Computed values

Ba3C4N2 (P2_1/c), temperature: 900, bands: hse06, carriers: electrons, doping: 19 by r²SCAN's bands fitted to HSE06's (with spin-orbit coupling) → band gap of the bands used, in HSE06 with spin-orbit coupling 2.95 eV
Li2HfTiRh2GeSi (R3m), temperature: 900, bands: hse06, carriers: holes, doping: 19 by r²SCAN's bands fitted to HSE06's (with spin-orbit coupling) → band gap of the bands used, in HSE06 with spin-orbit coupling 1.87 eV
TlSe-type thallium indium disulfide, temperature: 600, bands: hse06, carriers: electrons, doping: 19 by r²SCAN's bands fitted to HSE06's (with spin-orbit coupling) → band gap of the bands used, in HSE06 with spin-orbit coupling 1.28 eV
Cu2AgSnP7 (P-1) by r²SCAN's bands fitted to HSE06's (with spin-orbit coupling) → band gap of the bands used, in HSE06 with spin-orbit coupling 1.09 eV
SnGeTe2 (R3m), temperature: 600, bands: hse06, carriers: holes, doping: 19 by r²SCAN's bands fitted to HSE06's (with spin-orbit coupling) → band gap of the bands used, in HSE06 with spin-orbit coupling 0.41 eV
Sn5TeS4 (Cmc2_1) by r²SCAN's bands fitted to HSE06's (with spin-orbit coupling) → band gap of the bands used, in HSE06 with spin-orbit coupling 0.55 eV
Mg3MoO6 (R3) by r²SCAN's bands fitted to HSE06's (with spin-orbit coupling) → band gap of the bands used, in HSE06 with spin-orbit coupling 3.83 eV
Cd4BeTe5 (I-4) by r²SCAN's bands fitted to HSE06's (with spin-orbit coupling) → band gap of the bands used, in HSE06 with spin-orbit coupling 1.67 eV
Sr4Sb2Te (I-42d), temperature: 300, bands: hse06, carriers: electrons, doping: 19 by r²SCAN's bands fitted to HSE06's (with spin-orbit coupling) → band gap of the bands used, in HSE06 with spin-orbit coupling 1.76 eV
tellurobismuthite (bismuth telluride), temperature: 300, bands: hse06, carriers: electrons, doping: 19 by r²SCAN's bands fitted to HSE06's (with spin-orbit coupling) → band gap of the bands used, in HSE06 with spin-orbit coupling 0.10 eV
Cu3Au3Ta2Se8 (C222) by r²SCAN's bands fitted to HSE06's (with spin-orbit coupling) → band gap of the bands used, in HSE06 with spin-orbit coupling 1.72 eV
ZnAu2O4 (C2/m), temperature: 900, bands: hse06, carriers: electrons, doping: 19 by r²SCAN's bands fitted to HSE06's (with spin-orbit coupling) → band gap of the bands used, in HSE06 with spin-orbit coupling 2.45 eV
Se5S (C2), temperature: 600, bands: hse06, carriers: holes, doping: 19 by r²SCAN's bands fitted to HSE06's (with spin-orbit coupling) → band gap of the bands used, in HSE06 with spin-orbit coupling 1.99 eV
NaGe3P3 (Pmc2_1), temperature: 300, bands: hse06, carriers: holes, doping: 19 by r²SCAN's bands fitted to HSE06's (with spin-orbit coupling) → band gap of the bands used, in HSE06 with spin-orbit coupling 2.01 eV
thallium indium diselenide (R3m), temperature: 300, bands: hse06, carriers: electrons, doping: 19 by r²SCAN's bands fitted to HSE06's (with spin-orbit coupling) → band gap of the bands used, in HSE06 with spin-orbit coupling 0.57 eV
La3InPo6 (Cmc21), temperature: 900, bands: hse06, carriers: holes, doping: 19 by r²SCAN's bands fitted to HSE06's (with spin-orbit coupling) → band gap of the bands used, in HSE06 with spin-orbit coupling 0.54 eV